crystal; case; theory; remark; ¹⁷O QCC (C_Q) [MHz]
amorphous Ga-Zn-O with Ga:Zn = 5:1; O atom (bonded to 3 Ga at 1.82 to 1.99 Å), defect-free, quenched sample 6; HSE06 on r²SCAN geometries; "such values missed their lab check; a learned potential made the glass; the sign means little, as η is near 1"; 4.39